Calculated properties

Crystal, Case, Functional, Remark, Result
(101)-oriented α-cristobalite SiO2 with 4.9 single surface silanol groups per square nanometer, "etch step (*O)3SiH + HF(g) + H2O(g) → (*O)2SiHF + *OH + H2O(g) (HF breaking the Si-O back bond, with H2O as the proton's relay), 1.63 nm² surface cell", transition-state theory on RPBE//r²SCAN+rVV10, r2SCAN+rVV10 missed its lab check on barriers; the products lie above the transition state, common logarithm of the rate coefficient in s⁻¹ for crossing the barrier from the adsorbed state at 25 °C -10.7; common logarithm of the rate coefficient in s⁻¹ for crossing the barrier from the adsorbed state at 250 °C -1.2; common logarithm of the rate coefficient in s⁻¹ for crossing the barrier from the adsorbed state at 600 °C 3.8
hydrogen-terminated silicon (111) with one Si-H bond per top-layer atom, "etch step (*Si)GeI3 → *SiI + GeI2(g) (GeI2 leaving), 1.15 nm² surface cell", transition-state theory on HSE06-D3(BJ)//r²SCAN+rVV10 with a ωB97M-V cluster correction, r2SCAN+rVV10 missed its lab check on barriers, lg(k/s⁻¹) for surmounting the energy barrier at 25 °C -6.2; lg(k/s⁻¹) for surmounting the energy barrier at 250 °C 1.9; lg(k/s⁻¹) for surmounting the energy barrier at 600 °C 6.3
H-terminated Si0.5Ge0.5(100)-(2×1) with one H per dimer atom, "etch step (*Ge)(*GeH)(*Si)Si(OH) + H2O(g) + H2O(g) → (*Ge)(*GeH)Si(OH)2 + *SiH + H2O(g) (H2O breaking the Si-Si back bond, with a second H2O as the proton's relay), reacting Si initially bonded to O (1.66 Å), Si (2.36 Å), Ge (2.41 Å) and Ge (2.47 Å), breaking the 2.36 Å bond, cell area 1.22 nm²", transition-state theory on HSE06-D3(BJ)//r²SCAN+rVV10, r2SCAN+rVV10 missed its lab check on barriers; one random arrangement of the alloy, common logarithm of the rate coefficient in s⁻¹ for crossing the barrier from the adsorbed state at 25 °C -14.3; common logarithm of the rate coefficient in s⁻¹ for crossing the barrier from the adsorbed state at 250 °C -3.7; common logarithm of the rate coefficient in s⁻¹ for crossing the barrier from the adsorbed state at 600 °C 2.0